DFT results

Compound; System; Functional; Remark; Result
clean Ru(0001) surface; "O atom (in C9H10O3Ru; bonded to C) of reacted tricarbonyl(2,3-dimethylbutadiene)ruthenium (split into C8H10O2Ru (on Ru) and CO (on Ru)), coverage 0.99 per nm²"; RPBE ΔSCF on r2SCAN+rVV10 geometries; "not checked against measurements; other products may be lower; a charge-transfer final state, so the main line may lie higher"; O 1s binding energy shift vs. C-bonded O in gaseous Ru(dmbd)(CO)3 after adding the work function of the surface without the adsorbate -1.80 eV
tetragonal (P42/nmc) Hf0.5Zr0.5O2 with Be on 3.12% of the cation sites and compensating vacancies on 1.56% of the O sites; clamped to the polar phase's (001) plane at -2% biaxial strain, in its own lowest orientation, one quasi-random Zr16Hf15BeO63 cell; r2SCAN+rVV10; -; "density 8.251 g/cm^3; effective IR-active phonon frequency 232 cm-1"
gas-phase reaction YCl3(CO) → YCl3 + CO; -; CCSD(T)//PBE0-D3(BJ); not checked against measurements; bond dissociation energy at 298 K (as an enthalpy) 58.6 kJ mol⁻¹
a-SiO2 (4.1 OH/nm²); "C atom (in a molecule with no bond to the surface; bonded to H, 2 C and Hf; one of 10 alike) of intact adsorbed HfCp2Me2, coverage 0.69 per nm²"; HSE06 ΔSCF on r2SCAN+rVV10 geometries; "not checked against measurements; one small patch, and a learned potential made the glass; the surface is metastable, as it has a lower form"; core-level C 1s binding-energy shift (relative to C bonded to H, 2 C and Hf in gaseous HfCp2Me2) -0.37 eV